Calculated properties

Compound, Symmetry, Method, Volume [Å³ per atom]
GaCo₂Mg₂, "P4/mbm, No. 127", DFT-r2SCAN, 15.1